Simulation summary

With DFT-HSE06, we obtain for MgZn2CdSSeTe2 [P1] a density of 4.823 g/cm³, a mean distance to the nearest neighbour of 2.513 Å, a lattice constant a of 5.999 Å, a lattice constant b of 6.007 Å, a lattice constant c of 12.11 Å and a mean distance from Cd to its 4 nearest neighbours of 2.707 Å.
Calculations on α-anhydrous magnesium chloride [R-3m] with HSE06+D3 yield a mean electron mass of 0.38 m_e.